Calculated properties

## CsNbN2 [Ima2], spin-restricted
r2SCAN meta-GGA results
theoretical density: 4.99 g cm⁻³
cohesive energy: 5.18 eV/atom

## CaLaH4F [R3m]
r2SCAN meta-GGA results
theoretical density: 3.93 g cm⁻³
cohesive energy: 3.72 eV/atom

## LuHgSI [Pmmn]
r2SCAN+D4 results
DOS effective mass of electrons mde: 1.21 mₑ
minimum energy separation to the next conduction band for states near the CBM: 0.31 eV
lightest principal electron mass: 0.33 mₑ
electron effective mass in the heaviest direction: 12.16 mₑ
energy of the next band above the CBM at the same k-point, relative to the CBM: 0.44 eV
DOS effective mass md* for holes: 3.57 mₑ

## LiPt2Be [P-6m2]
r2SCAN meta-GGA results
theoretical density: 12.94 g cm⁻³
signed distance to the hull of all other phases (positive above): 156 meV/atom
cohesive energy: 4.77 eV/atom
DOS(EF): 0.36 per eV per atom

## TlBi [Pmma]
r2SCAN+rVV10 results
formation energy: 0.00 eV/atom

## Pt2In3 [P-3m1]
r2SCAN meta-GGA results
solar absorption efficiency of a flat surface: 43 %
localised surface plasmon Q factor (−ε1/ε2) for 532 nm light: 0.09
reflectance at 532 nm: 54 %
T_vis (daylight, 10 nm thick film): 20 %
reflectivity difference ΔR between polarisations at λ = 532 nm: 1 points
ratio of the second-largest to the largest principal plasma energy: 1

## Na4BaP2 [R-3m]
DD-r2SCANH with spin-orbit coupling results
calculated VBM–CBM gap: 2.06 eV

## Y3Ge2S3 [I4/mmm]
r2SCAN+rVV10 results
theoretical density: 4.90 g cm⁻³
signed distance to the hull of all other phases (positive above): -17 meV/atom
cohesive energy: 5.62 eV/atom
DOS(EF): 0.29 per eV per atom

## 1T-ZrSe2 [P-3m1]
r2SCAN+D4 results
theoretical density: 5.29 g cm⁻³
signed distance to the hull of all other phases (positive above): -134 meV/atom
observed: density 5.48 g/cm³ (hexagonal)

## Zr2Ir [I4/mcm]
r2SCAN+rVV10, for the best-conducting or the mean polarisation results
remark: above a zero of ε1 at 0.45 eV that is too damped to count
lowest plasmon energy for the most conductive or the average polarisation: 15.65 eV

## delafossite LuAgO2 [R-3m]
r2SCAN meta-GGA results
net magnetization: 0.00 Bohr magnetons per atom

## Sr2(BH4)I3 [Pm]
r2SCAN meta-GGA results
theoretical density: 3.58 g cm⁻³
cohesive energy: 3.40 eV/atom

## Rb3AuPb4H2 [P-4m2]
r2SCAN with spin-orbit coupling results
CBM spin splitting (r2SCAN): 3 meV
fraction of the valence-band-edge spin texture along a single axis (r2SCAN): 50 %
VB-edge spin splitting Δv from r2SCAN: 94 meV
Rashba parameter at the conduction band minimum (r2SCAN): 0.15 eV Å
r2SCAN Rashba coefficient αR at the valence band maximum: 1.43 eV Å

## Hg2Mo2O7 [P-1]
r2SCAN with independent particles and HSE06's gap, at 589 nm results
optical birefringence at λ = 589 nm (provided ħω is below the direct bandgap): 0.359
n at 589 nm (for ħω < direct Eg): 2.31

## NaTlO [P21/m]
G0W0@r2SCAN (with r2SCAN's spin-orbit coupling added) results
calculated direct QP gap (G₀W₀+SOC): 2.91 eV
calculated energy difference between the lowest direct and fundamental quasiparticle gaps (G₀W₀ including spin–orbit coupling): 0.76 eV

## NiPtZn2 [P4/mmm]
r2SCAN meta-GGA results
formation energy: -0.42 eV/atom

## V5NiGe2 [I4/mcm]
DFT (PBEsol) results
theoretical density: 7.36 g cm⁻³
DOS(EF): 0.65 per eV per atom

## Cs2CaSnO4 [Pnma]
r2SCAN meta-GGA results
average volume per atom: 21.8 Å3/atom

## PdZn2Al [F-43m], wavelength: 633, thickness: 10
DFT (PBEsol) results
b*: 3
chroma √(a*² + b*²): 3
solar absorption efficiency of a flat surface: 30 %
T_vis (daylight, 10 nm thick film): 20 %
width of the photon-energy range with indefinite permittivity: 0.00 eV
reflectivity difference ΔR between polarisations at λ = 633 nm: 0 points

## BeInAlTe4 [I-4]
r2SCAN+rVV10 results
calculated VBM–CBM gap: 1.34 eV

## BeSiN2 (beryllium silicon nitride) [P-4m2]
r2SCAN meta-GGA results
mh* along the heaviest direction: 1.30 mₑ
vertical energy spacing from the valence band edge to the next band below: 0.00 eV
minimum energy separation to the next conduction band for states near the CBM: 0.00 eV
minimum energy spacing between the highest and second-highest valence bands near the band edge: 0.00 eV

## RbGa3Ge3Te2 [Amm2]
r2SCAN, from the Fermi surface results
average plasma frequency ωp: 3.01 eV

## Rb4(TeO3)Te [P3m1]
r2SCAN meta-GGA results
net magnetization: 0.00 Bohr magnetons per atom

## Cs6W2MoO12 [C2/c]
r2SCAN meta-GGA results
remark: without LO-TO splitting
highest Γ-point phonon frequency: 927 1/cm

## Ag3O [P-31m]
r2SCAN meta-GGA results
formation energy: -0.12 eV/atom

## YNiC [P4/mmm]
r2SCAN meta-GGA results
calculated VBM–CBM gap: 0.00 eV

## La2RuAl3 [R-3m], element: Al
DFT (PBE) results
principal component of the electric field gradient at the aluminum nucleus: -1.40 10²¹ V/m²
Al quadrupolar asymmetry parameter ηQ: 0.94
CQ(²⁷Al): 4.95 MHz
highest ²⁷Al NQR frequency: 1.32 MHz

## LiInI [C2/m]
r2SCAN+rVV10 results
average volume per atom: 28.7 Å3/atom

## La3MnAlS7 [P63]
r2SCAN meta-GGA results
calculated VBM–CBM gap: 2.13 eV

## RhTe6I3 [R-3c]
r2SCAN+D4 results
calculated VBM–CBM gap: 1.16 eV

## RbAuBr3 [C2/m]
r2SCAN, of the electrons alone, at long wavelengths results
optical birefringence: 1.885
index of refraction (n): 3.143

## LiRhIn2 [Fm-3m]
DFT (PBEsol) results
logarithmic average phonon frequency ω_log: 11.7 meV
λ⟨ω²⟩: 93 meV²
thermodynamic critical field μ₀H_c(T = 0 K): 0 mT